Computed values

| crystal | space group | system | experiment | method | remark | effective mass of electrons [mₑ] |
|---|---|---|---|---|---|---|
| L-cysteine form I (C3H7NO2S) | - | - | - | r2SCAN+D3(BJ) | - | 2.42 |
| monoclinic K2Te5 | C2/m | - | - | r2SCAN | - | 0.16 |
| triclinic Ga2CaSSe3 | P1 | - | - | PBEsol | - | 0.26 |
| rhombohedral AlH3 | R-3c | at a pressure of 15 GPa | - | PBEsol | - | 0.33 |
| orthorhombic C4H6Se2 | Fdd2 | - | - | r2SCAN+D3(BJ) | - | 1.11 |
| triclinic Ag2BaSiTeS2Se | P1 | - | - | PBEsol | doubtful | 0.49 |
| KSrAs | P4/nmm | - | - | AM05 | - | 0.22 |
| orthorhombic CI2Se4 | Pna21 | at a pressure of 4 GPa | - | r2SCAN+D3(BJ) | - | 0.38 |
| triclinic C14H14N4O4 | P-1 | - | - | rVV10 | doubtful | 3.80 |
| PPbF7 | P-1 | - | - | LDA | - | 1.30 |
| monoclinic Sr2Pb2Mg2P2BiSb | Cm | cell parameters taken from Sr2Ca2Mg2P2BiSb | - | BLYP | doubtful | 0.43 |
| trigonal ZrSrP2O8 | P-3m1 | - | - | LDA+U | - | 0.73 |
| trigonal Bi2ThLi2 | P-3m1 | at a pressure of 3 GPa | - | LDA (VWN) | - | 0.31 |
| monoclinic C10H8N2S2 | P21/c | at a pressure of 2 GPa | - | rVV10 | - | 1.23 |
| trigonal TaLaN2O | P3221 | - | - | mBJ | - | 0.50 |
| triclinic C10H14O4Pt | P-1 | at a pressure of 3 GPa | - | MVS | - | 1.72 |
| tetragonal Cd4SSe2Te | P-4m2 | +1% strain along the [001] axis, no transverse cell relaxation | - | r2SCAN | - | 0.10 |
| triclinic C10H10O4S2 | P-1 | at a pressure of 6 GPa | - | SCAN | - | 1.28 |
| tetragonal ZnK2H4 | I4/mmm | - | - | LAK | - | 0.40 |
| trigonal SiSn | P3m1 | - | - | HSE06 | - | 0.14 |
| Cs2LiNF6 | Fm-3m | at 9 GPa | - | EV93 | - | 1.93 |
| tetragonal AlB4N5 | I-4 | uniaxial strain ∥ [001]: -1.5% | - | GFN1-xTB (tight binding) | - | 2.04 |
| trigonal Bi2Te3 | P-3m1 | -1% equibiaxial strain in (0001) | unstrained Bi2Te3 (tetradymite, R-3m): electron mass 0.58 m_e (density-of-states) | mBEEF | - | 0.13 |
| trigonal GaSiO3 | P-31m | applied [1-100]–[0001] shear of +0.75% | - | LAK | doubtful: the cell may not be fully relaxed | 0.40 |
| C16H12N2O8PtS4 | P-1 | at 2 GPa | - | rVV10 | - | 1.23 |
| monoclinic CBr4 | - | at a pressure of 4 GPa | - | rVV10 | - | 1.64 |
| tetragonal TaLaO4 | P-4m2 | - | - | PBEsol | - | 0.81 |
| orthorhombic AgC2N3 | Pnma | at a pressure of 2 GPa | - | PBEsol | doubtful | 0.65 |
| monoclinic C5H11NO2 | P21/c | at a pressure of 6 GPa | - | optB88-vdW | doubtful | 4.17 |
| trigonal InHgTeI | P3m1 | +1.6% equibiaxial strain in (0001) | - | LDA | - | 0.15 |
| rhombohedral NbAu3S3Se | R3m | - | - | M06-SX | - | 0.30 |
| rhombohedral TaCrNi2O6 | R3 | - | - | HSE06 | doubtful | 1.21 |